Simulation summary

formula; space group; functional; average distance from the Sb site to the atoms in its nearest-neighbour shell [Å]
C8H7SbO2; No. 4; r2SCAN+D3(BJ); 1.717